TlHP₂O₆ (space group No. 2); r²SCAN; average volume per atom 15 Å³/atom
Zr₄Fe₂Al₅ (space group No. 10); r²SCAN; average volume per atom 18 Å³/atom